First-principles data

[HSE06-D3(BJ)//r²SCAN+rVV10] non-crystalline SiO2 with 4.1 surface OH per nm², reaction O-H* + Si(nPr)Cl3 → O-SiCl3* + C3H8 (first ligand exchange), 1.45 nm² cell (remark: r2SCAN+rVV10 missed its lab check on barriers; one patch of a glass that a learned potential made): activation barrier (from the adsorbed state) = 2.15 eV, transition-state energy (relative to the separated reactants) = 1.22 eV, reverse barrier (from the adsorbed products) = 3.03 eV, overall barrier (largest rise from any state to a later one, desorption included) = 2.15 eV
[ωB97M-V//r²SCAN+rVV10 with a CCSD(T) cluster correction] Cl-covered Si(001)-2×1 with rebonded SB steps, reaction SiH4(g) + Cl* → SiH3* + HCl(g) (exchange with a surface group; the two bonds swap partners) at a surface Si atom that is rebonded to a step, 4.73 nm² cell (remark: not checked against measurements): activation barrier (from the adsorbed state) = 2.07 eV, transition-state energy (relative to the separated reactants) = 1.76 eV, reverse barrier (from the adsorbed products) = 1.30 eV, overall barrier (largest rise from any state to a later one, desorption included) = 2.07 eV